Computed values

Calculations on Mg2GeSiO6 (space group Cc, monoclinic) (+2.4% equibiaxial strain in (010)) with HSE06@PBE yield a calculated band gap of 5.1 eV. With GGA-PBEsol, we obtain for Fe2PtPdNi4 (space group Pmmm, orthorhombic) (+2% (001) biaxial strain, out-of-plane dimension fixed) a calculated band gap of 0.0 eV. With HSE, we obtain for Y2TaAsO8 (space group Cm, monoclinic) a calculated band gap of 4.2 eV. With HSE03, we obtain for Mg2CdZn3O6 (space group P3m1, trigonal) a calculated band gap of 2.8 eV. Calculations on ZrGeO4 (zirconium germanate) (space group I-4m2, tetragonal) (6 GPa) with PBE0 yield a calculated band gap of 5.8 eV. Calculations on Ga2SeS (space group P-6m2) (-2.4% uniaxial strain along [11-20]) with HSE06@PBE yield a calculated band gap of 1.9 eV. Calculations on ScInAl2O6 (space group R3, rhombohedral) (+2% (10-10) biaxial strain, out-of-plane dimension fixed) with GGA-PBEsol yield a calculated band gap of 3.3 eV. With GW (G₀W₀@PBE), we obtain for Li2TaNbO6 (space group R3, rhombohedral) a calculated band gap of 5.1 eV. Calculations on MgHfTa2O8 (space group P2, monoclinic) with HSE06@PBE yield a calculated band gap of 5.8 eV. With PBE0, we obtain for SnSi2Ge3 (space group I-4m2, tetragonal) (-1.5% equibiaxial strain in (001)) a calculated band gap of 1.4 eV. With GGA-PBEsol, we obtain for GeTiO4 (space group F-43m, cubic) (keeping the GeSiO4 lattice) a calculated band gap of 5.5 eV. Calculations on a sheet of ordered MoSe1.75S0.25 with GGA-PBE yield a calculated band gap of 1.6 eV.